First-principles data

| crystal | case | method | remark | 0 K thermochemical threshold energy [eV] |
|---|---|---|---|---|
| gas-phase dissociative ionization e⁻ + EtCpH → C7H9⁺ (SMILES C[CH]C1=CC=CC1) + H + 2 e⁻ | parent molecule: 1-ethylcyclopentadiene | PBE0-D3(BJ)//ωB97X-D3(BJ) | - | 9.71 |
| gas-phase ion-pair formation e⁻ + CMe2 → CMe⁺ + CH3⁻ + e⁻ | - | B2GP-PLYP-D3(BJ)//ωB97X-D3(BJ) | not checked against measurements; a ground state's spin is unsure | 11.98 |
| gas-phase dissociative ionization e⁻ + allyl → CH2CHCH + H⁺ + 2 e⁻ | parent molecule: allyl radical | r2SCAN-D4//ωB97X-D3(BJ) | not checked against measurements | 18.09 |
| the gas-phase dissociative electron attachment e⁻ + PhCF3 → C7H5F2⁻ (SMILES F[C](F)c1ccccc1) + F | parent molecule: trifluoromethylbenzene | PBE0-D3(BJ)//ωB97X-D3(BJ) | not checked against measurements | 4.00 |